First-principles data

Calculations on interfacial diffusion of H along the Ti-terminated Rh(111)–TiN(111) coincidence boundary (near-coincidence 16:13 cell, rotated through 13.9°, TiN layer under -0.4% and -0.4% in-plane strain) with r²SCAN (remark: this method missed its lab check; an idealized interface) yield a migration barrier of the interstitial H (along [-101]) of 0.51 eV and a migration barrier of the interstitial H (along [1-21]) of 0.51 eV.